Tin replacing sulfur in molybdenite (MoS2) [P63/mmc, hexagonal] was studied in hybrid DFT (HSE06), where its ZPL of the conduction-band-to-defect transition (initial charge state 0) equals 0.82 eV, its Franck–Condon shift for electron capture at charge 0 equals 0.15 eV, its average phonon energy ⟨ħω⟩ for electron trapping at a defect of charge 0 equals 25 meV, its lower-bound estimate of the Huang–Rhys parameter S for electron trapping in charge state 0 equals 6.1, its classical activation energy for non-radiative electron capture by a centre of charge 0 equals 0.73 eV and its vertical emission energy for radiative electron capture by the 0 state equals 0.67 eV.

Within DD-RSH-CAM, barium replacing indium in InP (remark: a charge may not be stable; this method missed its lab check on levels) is found to have a ZPL of the conduction-band-to-defect transition (initial charge state 0) of 0.76 eV, a Franck–Condon shift for electron capture at charge 0 of 0.37 eV, an average phonon energy ⟨ħω⟩ for electron trapping at a defect of charge 0 of 22 meV, a lower-bound estimate of the Huang–Rhys parameter S for electron trapping in charge state 0 of 16.7, a classical activation energy for non-radiative electron capture by a centre of charge 0 of 0.10 eV and a vertical emission energy for radiative electron capture by the 0 state of 0.39 eV.

Within r2SCAN with HSE06 band edges, Rh on Ge's site in diamond-cubic Ge [Fd-3m] (remark: an unsure finite-size correction; this method missed its lab check on levels) is found to have a zero-phonon line (ZPL) for hole capture at q = -1 of 0.43 eV.

Tungsten replacing indium in bixbyite In2O3 (Wyckoff position 24d, coordinated by 6 O at an average distance of 2.19 Å) was studied in hybrid DFT (HSE06) (remark: a lower state may be missing), where its zero-phonon line (ZPL) for hole capture at q = +2 equals 2.41 eV, its lattice relaxation energy for hole capture by the +2 charge state equals 0.96 eV, its mean phonon energy of the q → q + 1 hole-capture transition with q = +2 equals 74 meV, its lower bound to the Huang-Rhys S factor for hole capture at a centre in charge state +2 equals 13.0, its classical hole capture barrier from the configuration coordinate diagram (initial charge +2) equals 0.54 eV and its PL band maximum ħω_max for radiative capture of a VBM hole in charge state +2 equals 1.45 eV.

Within r2SCAN with HSE06 band edges, an interstitial nickel atom in ferroelectric LiTaO3 [R3c, rhombohedral] (remark: a lower state may be missing; a charge may not be stable) is found to have a ZPL of the conduction-band-to-defect transition (initial charge state +3) of 3.62 eV, a Franck–Condon shift for electron capture at charge +3 of 1.18 eV, an average phonon energy ⟨ħω⟩ for electron trapping at a defect of charge +3 of 68 meV, a lower-bound estimate of the Huang–Rhys parameter S for electron trapping in charge state +3 of 17.3, a classical activation energy for non-radiative electron capture by a centre of charge +3 of 1.27 eV and a PL band width W(300 K) for electron capture by the +3 state of 0.72 eV.

Iridium replacing silicon in α-quartz SiO2 was studied in r2SCAN with HSE06 band edges, where its zero-phonon line (ZPL) for hole capture at q = -1 equals 4.47 eV, its lattice relaxation energy for hole capture by the -1 charge state equals 0.92 eV, its mean phonon energy of the q → q + 1 hole-capture transition with q = -1 equals 98 meV, its lower bound to the Huang-Rhys S factor for hole capture at a centre in charge state -1 equals 9.4, its classical hole capture barrier from the configuration coordinate diagram (initial charge -1) equals 3.44 eV and its emission bandwidth at 300 K for hole capture by a center of charge -1 equals 0.72 eV.

Sulfur replacing oxygen in B-Nb2O5 (8f Wyckoff site, 2 Nb neighbours, mean distance 1.94 Å) was studied in r2SCAN with HSE06 band edges, where its zero-phonon line (ZPL) for hole capture at q = +4 equals 2.09 eV, its lattice relaxation energy for hole capture by the +4 charge state equals 1.32 eV, its mean phonon energy of the q → q + 1 hole-capture transition with q = +4 equals 71 meV, its classical hole capture barrier from the configuration coordinate diagram (initial charge +4) equals 0.11 eV and its emission bandwidth at 300 K for hole capture by a center of charge +4 equals 0.77 eV.

Sodium replacing hafnium in m-HfO2 was studied in r2SCAN with HSE06 band edges + a polaron self-interaction correction (remark: a charge may not be stable), where its ZPL of the conduction-band-to-defect transition (initial charge state -2) equals 4.03 eV, its Franck–Condon shift for electron capture at charge -2 equals 1.40 eV, its average phonon energy ⟨ħω⟩ for electron trapping at a defect of charge -2 equals 58 meV, its lower-bound estimate of the Huang–Rhys parameter S for electron trapping in charge state -2 equals 24.1, its classical activation energy for non-radiative electron capture by a centre of charge -2 equals 1.24 eV and its PL band width W(300 K) for electron capture by the -2 state equals 0.75 eV.

Interstitial Mn in wurtzite AlN [P63mc] was studied in hybrid DFT (HSE06) (remark: a lower state may be missing; this method missed its lab check on levels), where its zero-phonon line (ZPL) for hole capture at q = -1 equals 5.20 eV, its lattice relaxation energy for hole capture by the -1 charge state equals 0.76 eV, its mean phonon energy of the q → q + 1 hole-capture transition with q = -1 equals 74 meV, its lower bound to the Huang-Rhys S factor for hole capture at a centre in charge state -1 equals 10.2, its classical hole capture barrier from the configuration coordinate diagram (initial charge -1) equals 6.51 eV and its PL band maximum ħω_max for radiative capture of a VBM hole in charge state -1 equals 4.44 eV.

Antimony replacing magnesium in MgO was studied in r2SCAN with HSE06 band edges (remark: an unsure finite-size correction), where its ZPL of the conduction-band-to-defect transition (initial charge state +3) equals 3.31 eV, its Franck–Condon shift for electron capture at charge +3 equals 1.73 eV, its average phonon energy ⟨ħω⟩ for electron trapping at a defect of charge +3 equals 76 meV, its lower-bound estimate of the Huang–Rhys parameter S for electron trapping in charge state +3 equals 22.7, its classical activation energy for non-radiative electron capture by a centre of charge +3 equals 0.36 eV and its PL band width W(300 K) for electron capture by the +3 state equals 0.90 eV.

Within r2SCAN+rVV10 with HSE06 band edges, interstitial C in monoclinic As2Se3 [P21/c] (remark: a lower state may be missing) is found to have a zero-phonon line (ZPL) for hole capture at q = -1 of 1.12 eV, a lattice relaxation energy for hole capture by the -1 charge state of 0.32 eV and an emission bandwidth at 300 K for hole capture by a center of charge -1 of 0.32 eV.

Within r2SCAN with HSE06 band edges, titanium replacing aluminum in ordered In0.125Al0.875N [Cm, monoclinic] (ordered alloy, Wyckoff position 4b, coordinated by 4 N at an average distance of 1.90 Å) (remark: this method missed its lab check on levels) is found to have a zero-phonon line (ZPL) for hole capture at q = 0 of 3.60 eV, a lattice relaxation energy for hole capture by the 0 charge state of 0.78 eV, a mean phonon energy of the q → q + 1 hole-capture transition with q = 0 of 81 meV, a lower bound to the Huang-Rhys S factor for hole capture at a centre in charge state 0 of 9.6, a classical hole capture barrier from the configuration coordinate diagram (initial charge 0) of 2.54 eV and an emission bandwidth at 300 K for hole capture by a center of charge 0 of 0.62 eV.